{"formula": "Cd3BeS4", "sg": "I-42m, no. 121", "xc": "r2SCAN+rVV10", "equilibrium crystal shape (ECS) elongation": 1, "equilibrium crystal shape (ECS) flatness": 1.04, "Wulff area ratio A_{hkl}/A_total for the dominant form [%]": 69, "weighted surface energy of the Wulff shape [J/m2]": 0.617, "formation energy at a particle size of 5 nm [eV/atom]": -0.766, "particle sphericity from the Wulff construction": 0.90}
{"formula": "Li24Mn3GeCl32", "sg": "I4/mmm, no. 139", "xc": "r2SCAN+U", "shear modulus μ [GPa]": 19, "tensile modulus [GPa]": 48}